DFT results

DFT (PBEsol) run on KTlCu2Br3Cl (space group P1) finished: total (electronic + ionic) dielectric constant = 10
PET-MAD-S 1.6 (machine-learned potential) run on Nb2Pd (space group Fmmm), -0.5% biaxial strain in the (100) plane finished: lowest Γ-point phonon frequency excluding acoustic modes (imaginary reported as negative) = 82.63 cm^-1
HSEsol run on TiV3Ru4 (space group P4/mmm) finished: calculated bandgap = 0.0 eV
DFT (PBEsol) run on K4H2ClBr (space group P2/m), +3% biaxial strain in the (001) plane (remark: without LO-TO splitting) finished: top zone-centre optical mode = 568 cm^-1